First-principles data

With r2SCAN meta-GGA, we obtain for NbAu$_2$ in No. 63 a density of states within about 0.2 eV of the Fermi level of 0.467 states/eV per atom, a Drude plasma energy (mean over directions) of 3.730 eV and a resistivity times mean free path, ρλ (mean over directions) of 17.06 10⁻¹⁶ Ω m².